{"formula": "Nb3Al2C(100) [P4132]/HfO2(010) [Pbca] junction", "xc": "r²SCAN+rVV10", "remark": "this method failed a lab check: work of separation", "work per unit area to separate the interface into two free surfaces [J m-2]": 2.48}
{"formula": "ScAuSn(110) [F-43m] on Si(110) [Fd-3m]", "xc": "r²SCAN+rVV10 with HSE06 band edges", "valence-band offset (ScAuSn minus Si) [eV]": 0.468, "conduction-band offset (ScAuSn minus Si) [eV]": -0.493}